Calculated properties

BaSc2Pt2 (space group I4/mmm), Sc_Pt^×, 25-atom host supercell, chemical potentials taken from the elemental phases / PET-MAD-S 1.6 (machine-learned potential) / formation energy 4.03 eV
LaTi2FeO6 (space group R3), Fe_La^×, 40-atom host supercell, chemical potentials taken from the elemental phases / PBEsol / formation energy 5.51 eV
HfZr4NbN6 (space group P3m1), neutral Zr vacancy (site 3 of 4), 36-atom cell, from the pure elements / PBEsol / formation energy 2.87 eV
InGaAl2P4 (space group P2221), V_P^× (next to 2 Al, 1 Ga and 1 In), 32-atom host supercell, chemical potentials taken from the elemental phases / SCAN (remark: doubtful: it includes the strain energy of another functional's geometry) / formation energy 3.71 eV
NbTeBr3 (space group P2/c), neutral Te vacancy, 40-atom cell, from the pure elements / PET-OMat-S+D3(BJ) (machine-learned potential) / formation energy 0.81 eV
AuCu2Zn (space group P4/mmm), Cu_Zn^×, 32-atom host supercell, chemical potentials taken from the elemental phases / HSE06 (remark: doubtful: it includes the strain energy of another functional's geometry) / formation energy 0.27 eV
Mg3La4 (space group Cmmm), V_La^× (14-fold site), 28-atom cell, Mg-rich growth conditions / HSE06 (remark: doubtful: it includes the strain energy of another functional's geometry) / formation energy 1.12 eV
YBiO2F2 (space group P-4m2), neutral F vacancy, 24-atom cell, from the pure elements / SevenNet-0 (machine-learned potential) / formation energy 4.62 eV
Na2ZnGeO4 (space group Pc), V_Na^× (site 2 of 2), 32-atom host supercell, chemical potentials taken from the elemental phases / r²SCAN / formation energy 4.82 eV
Ti2InN (space group R3m), H_i^×, 28-atom host supercell, chemical potentials taken from the elemental phases / SevenNet-l3i5 (machine-learned potential) / formation energy -0.14 eV
GaPO2S2 (space group P1), neutral Cu interstitial, 36-atom cell, from the pure elements / HSE06 / formation energy 2.08 eV
Ni4AuIn (space group F-43m), V_Ni^×, 24-atom host supercell, chemical potentials taken from the elemental phases / PBEsol (remark: doubtful) / formation energy 0.84 eV
La2Rh3Al (space group R-3m), Rh_La^×, 24-atom host supercell, chemical potentials taken from the elemental phases / optB88-vdW (remark: doubtful: it includes the strain energy of another functional's geometry) / formation energy 1.36 eV
Ag2CuPTe4 (space group I-4), neutral Kr interstitial, 32-atom cell, from the pure elements / r²SCAN / formation energy 2.10 eV
Mn2RuC6N6 (space group P-31m), H_i^×, 30-atom host supercell, chemical potentials taken from the elemental phases / r²SCAN+rVV10 (remark: doubtful: it includes the strain energy of another functional's geometry) / formation energy 1.27 eV
TaNb14Sn (space group P4/mmm), V_Nb^× (site 2 of 5), 32-atom host supercell, chemical potentials taken from the elemental phases / vdW-DF2 (remark: doubtful: it includes the strain energy of another functional's geometry) / formation energy 1.36 eV
Pb3Mn3P2TeO14 (space group P321), Te_Pb^×, 46-atom host supercell, chemical potentials taken from the elemental phases / HSE06 (remark: not the ground state) / formation energy 2.68 eV
K5PdO2I (space group P4/mmm), V_I^×, 36-atom host supercell, chemical potentials taken from the elemental phases / PBEsol / formation energy 3.75 eV
Ta3W2Mo3 (space group R-3m), W_Mo^×, 32-atom host supercell, chemical potentials taken from the elemental phases / PBEsol / formation energy 0.14 eV
K2Ag2TiS4 (space group C222), neutral Ag-on-Ti antisite, 36-atom cell, from the pure elements / r²SCAN+rVV10 (remark: doubtful: it includes the strain energy of another functional's geometry) / formation energy 6.96 eV
GaSb (gallium antimonide) (space group R-3m), V_Ga^×, 28-atom cell, Ga-rich growth conditions / LDA (remark: doubtful: it includes the strain energy of another functional's geometry) / formation energy 1.90 eV
Co2Te2ClBr (space group Pmm2), V_Te^× (site 2 of 2), 24-atom host supercell, chemical potentials taken from the elemental phases / LDA (remark: doubtful: it includes the strain energy of another functional's geometry) / formation energy 2.90 eV
Rh2Cd5 (space group Pbam), neutral Cd vacancy (site 3 of 3), 28-atom cell, Rh-rich / r²SCAN / formation energy 0.77 eV
Sc7NiI12 (space group R-3), Sc_i^×, 40-atom host supercell, chemical potentials taken from the elemental phases / PBEsol (remark: doubtful) / formation energy 0.74 eV
NbMnRh6 (space group P4/mmm), V_Rh^× (site 2 of 2), 32-atom host supercell, chemical potentials taken from the elemental phases / SevenNet-0 (machine-learned potential) / formation energy 1.55 eV
NaScAs2O7 (space group C2), neutral O vacancy (site 2 of 4), 33-atom cell, from the pure elements / MACE-MPA-0 (machine-learned potential) / formation energy 2.26 eV
Y2MnCuC (space group P4/mmm), neutral Cu vacancy, 30-atom cell, from the pure elements / r²SCAN (remark: not the ground state) / formation energy 1.01 eV
CaY6Se8 (space group Fm-3m), neutral Ca vacancy, 60-atom cell, from the pure elements / r²SCAN+SOC (remark: doubtful) / formation energy 2.06 eV
HfSiC2 (space group P3m1), V_Hf^× (site 2 of 4), 48-atom host supercell, chemical potentials taken from the elemental phases / r²SCAN+SOC (remark: doubtful: it includes the strain energy of another functional's geometry) / formation energy 8.82 eV
Cd2HgS3 (space group P63mc), neutral Cd vacancy (site 2 of 2), 36-atom cell, from the pure elements / r²SCAN / formation energy 4.37 eV
WMn2Si (space group P4/mmm), neutral W vacancy, 32-atom cell, from the pure elements / OFR2 (remark: doubtful: it includes the strain energy of another functional's geometry) / formation energy 2.68 eV
LuGe2TaO8 (space group I-4), V_Ge^× (site 2 of 2), 24-atom host supercell, chemical potentials taken from the elemental phases / PBEsol / formation energy 10.79 eV